Simulation summary

* monoclinic K$_{2}$Na$_{2}$BeP$_{2}$ (C2/m, monoclinic), temperature: 300: r2SCAN phonon thermal conductivity κ$_{ph}$ in the direction where it is highest, from the Boltzmann equation with r2SCAN at 300 K 2.22 W/m·K, isotropic average of the lattice thermal conductivity tensor at 300 K without isotopic disorder (phonon Boltzmann equation, r2SCAN meta-GGA) 1.90 W/m·K, proportion of heat-carrying phonon scattering due to four-phonon interactions in an r2SCAN BTE calculation at 300 K 10.0 %, Λ$_{50}$ at 300 K (phonon BTE, r2SCAN) 18.8 nm, r2SCAN phonon thermal conductivity in the a direction at 300 K from Boltzmann transport theory 1.59 W/m·K, lattice thermal conductivity along the b axis at 300 K (BTE, r2SCAN) 2.22 W/m·K
* anatase TiO$_{2}$ (I4$_{1}$/amd, tetragonal): an optimally tuned hybrid (PBE-based) computed difference between the minimum direct gap and the fundamental gap with the optimally tuned hybrid functional 0.34 eV, optimally tuned short-range exact-exchange fraction 20.6 %, spatial spread of the Wannier orbital on which the hybrid functional is tuned 1.12 Å²
* (10$\bar{1}$)-oriented monoclinic TlAsO$_{3}$ surface (P2$_{1}$/c, monoclinic): r2SCAN surface energy 0.2 J m⁻²
* rhombohedral BeGa$_{2}$O$_{4}$ (R$\bar{3}$, rhombohedral), temperature: 300: r2SCAN phonon thermal conductivity κ$_{ph}$ in the direction where it is highest, from the Boltzmann equation with r2SCAN at 300 K 19.47 W/m·K, isotropic average of the lattice thermal conductivity tensor at 300 K without isotopic disorder (phonon Boltzmann equation, r2SCAN meta-GGA) 14.35 W/m·K, proportion of heat-carrying phonon scattering due to four-phonon interactions in an r2SCAN BTE calculation at 300 K 4.7 %, Λ$_{50}$ at 300 K (phonon BTE, r2SCAN) 108.4 nm, r2SCAN phonon thermal conductivity in the a direction at 300 K from Boltzmann transport theory 11.58 W/m·K, lattice thermal conductivity along the b axis at 300 K (BTE, r2SCAN) 11.58 W/m·K
* rhombohedral GdLuO$_{3}$ (R3c, rhombohedral): HSE06 computed minimum direct band gap 5.81 eV, computed band gap with SOC 5.55 eV
* trigonal Bi$_{2}$Te (P$\bar{3}$m1, trigonal): r2SCAN+rVV10, from the Fermi surface average unscreened plasma frequency 0.93 eV
* (11$\bar{2}$2)-oriented hexagonal Ca$_{3}$Mg$_{6}$Ge$_{2}$Si$_{3}$ surface (P6$_{3}$/m, hexagonal): r2SCAN (remark: may be polar) surface energy 0.9 J m⁻²
* (111)-oriented orthorhombic Hf$_{2}$BN surface (Cmcm, orthorhombic): r2SCAN vacuum work function 3.2 eV
* SnGeO4 (P2/c): r2SCAN compression modulus 228 GPa
* monoclinic CsZnInAs$_{2}$ (C2/m, monoclinic): HSE06+D3 mean atomic volume 27 A^3/atom
* (014)-oriented orthorhombic BaCdO$_{2}$ surface (Pnma, orthorhombic): r2SCAN surface energy 0.9 J m⁻²
* AgInSiTe4 (I-4): r2SCAN total magnetic moment per atom 0.0 μ_B/atom
* Zr2W2O7 (Fd-3m), temperature: 300: Boltzmann equation in r2SCAN+U (remark: without scattering by spins) average lattice thermal conductivity at 300 K from the Boltzmann transport equation with r2SCAN+U 5.32 W/m·K, minimum over directions of the lattice thermal conductivity κ$_{l}$ at 300 K from Boltzmann transport using r2SCAN with a Hubbard U correction 5.32 W/m·K, κ$_{L}$,max/κ$_{L}$,min at 300 K from the r²SCAN+U phonon BTE 1.00
* Cs3YBiSb (Pbcm), temperature: 300: Boltzmann equation in r2SCAN avg. lattice thermal conductivity (LTC) at 300 K with the r2SCAN meta-GGA 0.37 W/m·K, lattice contribution to the thermal conductivity along the least conducting axis at 300 K, calculated by solving the BTE with the r²SCAN functional 0.29 W/m·K, κ$_{L}$ anisotropy (max/min) at 300 K from the r²SCAN phonon BTE 1.81, average phonon broadening relative to mode frequency at 300 K from the BTE with the r2SCAN functional 4.01 %, coherence fraction κ$_{C}$/(κ$_{P}$ + κ$_{C}$) at 300 K from r2SCAN BTE calculations 20.66 %
* (102)-oriented monoclinic Pm$_{2}$Si$_{2}$O$_{7}$ surface (P2$_{1}$/c, monoclinic): r2SCAN surface energy 1.1 J m⁻²
* (230)-oriented orthorhombic In$_{4}$AsP$_{3}$ surface (Pmn2$_{1}$, orthorhombic): r2SCAN+rVV10 surface energy 0.7 J m⁻²
* monoclinic Li$_{2}$Nb$_{4}$O$_{11}$ (Cc, monoclinic): HSE06 total magnetic moment per atom 0.0 μ_B/atom
* rhombohedral Li$_{2}$MgNb$_{4}$O$_{8}$ (R$\bar{3}$m, rhombohedral), gap: G0W0: the Bethe-Salpeter equation (on r2SCAN's bands, from G0W0's gap) computed energy of the lowest optically active exciton (with E$_{g}$ from G0W0) 2.35 eV
* monoclinic InAl$_{7}$N$_{8}$ (Cm, monoclinic): r2SCANh static relative permittivity 8
* HfO2 (Pnma): r2SCAN density ρ 9.97 g/cc, decomposition energy (negative if stable) 34 meV per atom, atomization energy per atom 7.78 eV/atom; vs expt.: HfO2 (phase not stated): density 10.2 g/cm³, cohesive energy 7.815 eV per atom (heats of formation)
* orthorhombic Na$_{2}$AuSb (Cmcm, orthorhombic), temperature: 600, bands: hse06, carriers: electrons, doping: 19: strained cells' levels (r2SCAN, without spin-orbit coupling) electron DP constant 2.0 eV
* orthorhombic Co$_{4}$Cr$_{2}$O$_{9}$ (Pbcn, orthorhombic): r2SCAN density ρ 6.27 g/cc, decomposition energy (negative if stable) 68 meV per atom, atomization energy per atom 5.06 eV/atom
* rhombohedral Ba$_{5}$Nd$_{3}$F$_{19}$ (R3m, rhombohedral): HSE06 (remark: 4f levels left out) computed minimum direct band gap 8.93 eV, computed band gap with SOC 8.92 eV
* orthorhombic SrSi$_{2}$O$_{5}$ (Pnma, orthorhombic): r2SCAN+rVV10 lowest Γ-point optical vibrational wavenumber 38 1/cm, highest zone-centre vibrational frequency including the LO shift 1178 1/cm
* TlInS$_{2}$-III, temperature: 600, bands: hse06, carriers: electrons, doping: 19: strained cells' stresses (r2SCAN) P-wave modulus (AMSET input) 87 GPa
* HgScO2 (R-3m): PBEsol ΔH$_{f}$ -2.2 eV/atom
* TlBiO2 (Cm): HSE06 with spin-orbit coupling fraction of the CBM spin texture along a single axis (HSE06) 94 %, spin splitting at the bottom of the conduction band with the HSE06 hybrid functional 129 meV, HSE06 band gap including spin-orbit coupling 0.81 eV, valence-band-edge spin splitting calculated with HSE06 71 meV, linear spin-splitting coefficient at the conduction band minimum (HSE06) 1.50 eV Å, HSE06-calculated overall uniaxial share of spin polarisation at the conduction band edge 93 %
* tetragonal ZnPtO$_{2}$ (P$\bar{4}$m2, tetragonal): HSE06 mean atomic volume 12 A^3/atom
* cubic Cu$_{12}$Be$_{3}$Si$_{4}$ (I$\bar{4}$3d, cubic): r2SCAN density ρ 7.05 g/cc, decomposition energy (negative if stable) 33 meV per atom, atomization energy per atom 4.10 eV/atom, DOS at the Fermi level 0.16 per eV per atom
* monoclinic IrSiSe (P2$_{1}$/c, monoclinic): r2SCAN+rVV10 total magnetic moment per atom 0.0 μ_B/atom
* orthorhombic BaCoN (Pnma, orthorhombic): r2SCAN ΔH$_{f}$ -0.5 eV/atom
* tetragonal Zn$_{2}$SeS (P$\bar{4}$m2, tetragonal), temperature: 300: Boltzmann equation in r2SCAN orientation-averaged phonon thermal conductivity at 300 K from r²SCAN Boltzmann transport calculations 18.37 W/m·K, lattice thermal conductivity along the least conductive direction at 300 K (r2SCAN) 17.0 W/m·K, κ$_{L}$ anisotropy (max/min) at 300 K from the r²SCAN phonon BTE 1.12, average phonon broadening relative to mode frequency at 300 K from the BTE with the r2SCAN functional 1.36 %, coherence fraction κ$_{C}$/(κ$_{P}$ + κ$_{C}$) at 300 K from r2SCAN BTE calculations 0.40 %